## reaction Ru(CH2CHCHCH2)(PhEt)* → Ru(cyclo[C(CH2CH2)CHCHCHCHCH])(CH2CHCHCH2)* + H* on Ru(10-15) precovered with 5.9 NH per nm², 1.69 nm² cell, PhEt: ethylbenzene
RPBE//rev-vdW-DF2 results
remark: the barrier may be far too high, as the path may not begin at the reactant's lowest pose; the layer rearranges into a higher form than its reference, and a lower one may exist; the search may have missed a lower arrangement of the layer; it binds differently on the clean surface
energy of the transition state less that on the clean surface, both relative to the gas: 2.42 eV